First-principles data

BF3/m-ZrO2(-111) (clean surface), adsorbed as the whole molecule, 0.75 per square nanometre / r2SCAN+rVV10 (remark: not checked against measurements) / E_slab+ads − E_slab − E_ads,free: -2.48 eV